Calculated properties

Pt12Zn3Ga (P4/mmm) by DFT-r2SCAN => electronic DOS at the Fermi energy 0.80 per eV per atom
Mg$_5$Ag$_4$Zn (P4/mmm) by DFT-r2SCAN => electronic DOS at the Fermi energy 0.26 per eV per atom
RuCuAl$_2$ (P4/mmm) by DFT-r2SCAN => electronic DOS at the Fermi energy 0.35 per eV per atom
NiPtTaO$_6$ (P4$_2$nm) by r²SCAN+U => electronic DOS at the Fermi energy 0.30 per eV per atom
Zr2NiAl8 (P4/mmm) by DFT-r2SCAN => electronic DOS at the Fermi energy 0.38 per eV per atom
YRh$_2$Ge$_2$ (P4/nmm) by DFT-r2SCAN => electronic DOS at the Fermi energy 0.53 per eV per atom
LaMgPt$_4$Al$_2$ (R-3m) by DFT-r2SCAN => electronic DOS at the Fermi energy 0.38 per eV per atom
Sr$_3$PtAg$_3$ (C2/m) by DFT-r2SCAN => electronic DOS at the Fermi energy 0.41 per eV per atom